Computed values

Compound  Case  Functional  Remark  net Co loading per cycle at T = 400 °C [atoms/nm²]  net Si loading per cycle at T = 400 °C [atoms/nm²]
thermal ALD of CoSi2 on Co/Si-terminated CoSi2(110) using Co(CO)3(NO), SiH4 and H2 in sequence  doses: 10 Pa for 2 s then 100 Pa for 10 s then 100 Pa for 10 s, with 5 s purges  a mean-field microkinetic model on r2SCAN+rVV10//rev-vdW-DF2 (worse than guessing on published processes)  this model missed its lab check; the model has no sink for the precursor's carbon, so any that stays limits growth; saturation is unsure, as dense layers rebuild the surface; no growth of CoSi2, with solid SiO2 favoured; that may be false, as this functional puts deposition too far uphill; not yet steady  0.027  0.054